Calculated properties

* Zr4Cu (space group C2/m), on the lattice of Zr4Ag: DFT-PBEsol density of electronic states g(E) within roughly 0.2 eV on either side of the Fermi level 1.151 states/eV per atom
* intermetallic FePt2Pd (space group Pmmm), on the lattice of FePt2Ni: WC density of electronic states g(E) within roughly 0.2 eV on either side of the Fermi level 0.991 states/eV per atom, average band velocity magnitude at E_F 3.679 10⁵ m/s, DOS spin polarization near E_F 9.63 %, maximum site-projected spin moment 2.869 μB
* Mn3Fe2Co2 (space group R3m), +1% biaxial strain in the (0001) plane: BEEF-vdW density of electronic states g(E) within roughly 0.2 eV on either side of the Fermi level 1.578 states/eV per atom
* intermetallic Co2AgCu2In (space group P3m1): DFT-PBEsol density of electronic states g(E) within roughly 0.2 eV on either side of the Fermi level 1.100 states/eV per atom, DOS spin polarization near E_F -62.63 %, maximum site-projected spin moment 1.100 μB